{"compound": "monoclinic LiVSe3", "space_group": "Cm, no. 8", "method": "BEEF-vdW", "average volume per atom [Å^3/atom]": 27.2}
{"compound": "tetragonal ordered RhNiAs0.5P0.5", "space_group": "P4mm, no. 99", "method": "PBEsol+DMFT", "computed bandgap energy [eV]": 0.00}
{"compound": "rhombohedral SnZrBr6", "space_group": "R-3, no. 148", "method": "HSE", "computed minimum direct band gap [eV]": 2.735}
{"compound": "orthorhombic Sc3SeP2", "space_group": "Immm, no. 71", "method": "r²SCAN", "ρ [g cm⁻³]": 3.960, "mean nearest-neighbour (NN) spacing [Å]": 2.629, "unit cell dimension a [Å]": 3.781, "unit cell dimension b [Å]": 5.361, "c [Å]": 11.41, "⟨d_NN⟩ (P site, 6-fold coordination) [Å]": 2.651}
{"compound": "triclinic ordered AgZnAl0.5Ga0.5Te3", "space_group": "P1, no. 1", "system": "3 GPa", "method": "GGA-PBEsol", "computed bandgap energy [eV]": 0.46}
{"compound": "tetragonal ordered CdS0.25Se0.25Te0.5", "space_group": "I-42m, no. 121", "system": "in the unit cell of Hg4SSeTe2", "method": "HSE", "computed bandgap energy [eV]": 1.31}
{"compound": "tetragonal Ti2TaRh3", "space_group": "P4/mmm, no. 123", "method": "GGA-PBEsol", "electronic density of states near the Fermi level (within about 0.2 eV) [states/eV per atom]": 0.985, "polarization-averaged intraband plasma energy [eV]": 5.299, "in-plane Drude plasma frequency [eV]": 5.223, "free-carrier plasma energy in the c direction [eV]": 5.446, "direction-averaged ρλ [10⁻¹⁶ Ω m²]": 7.806, "ρλ figure of merit for basal-plane transport [10⁻¹⁶ Ω m²]": 7.922}
{"compound": "zinc-blende AlP", "space_group": "F-43m", "system": "+4.5% shear strain between [110] and [001]", "method": "HISS", "computed bandgap energy [eV]": 2.37, "measured": "unstrained AlP (zincblende, F-43m): band gap 2.43 eV (300 K, indirect)"}
{"compound": "NaGeSb", "space_group": "P63mc", "system": "+2% biaxial strain in the (0001) plane", "method": "optB88-vdW", "elastic strain energy [meV/atom]": 4.013, "mean in-plane stress σ_∥ (positive = tensile) [GPa]": 1.202}
{"compound": "Mg3In2", "space_group": "P-3m1", "method": "SCAN", "remark": "doubtful", "electronic density of states near the Fermi level (within about 0.2 eV) [states/eV per atom]": 0.357}
{"compound": "LaLuO3", "space_group": "P-6m2", "method": "GGA-PBEsol", "static ε_r": 14.2, "measured": "LaLuO3 (perovskite, Pnma): static permittivity 22 (single crystal)"}
{"compound": "monoclinic ordered Zr1.5Ti0.5PS2", "space_group": "Pm, no. 6", "method": "rVV10", "lowest Γ-point phonon frequency excluding acoustic modes (imaginary reported as negative) [cm-1]": 94.28}
{"compound": "orthorhombic HfAgPtPd", "space_group": "Pmmm, no. 47", "method": "r²SCAN", "formation enthalpy [eV per atom]": -0.56}
{"compound": "monoclinic ordered TiPtS1.5Se2.5", "space_group": "Pm, no. 6", "system": "+0.75% uniaxial strain parallel to [001]", "method": "PBEsol+DMFT", "maximum PM-phase persistent d-shell moment [μ_B]": 0.060, "largest instantaneous d-shell magnetic moment [μ_B]": 1.456, "quasiparticle mass renormalization": 1.073}
{"compound": "orthorhombic BiGaO3", "space_group": "Pmc21, no. 26", "method": "TASK", "remark": "doubtful", "orientationally averaged effective hole mass (harmonic average) [m₀]": 2.572}
{"compound": "rhombohedral CoNiO3", "space_group": "R-3, no. 148", "method": "HSE", "computed bandgap energy [eV]": 0.00}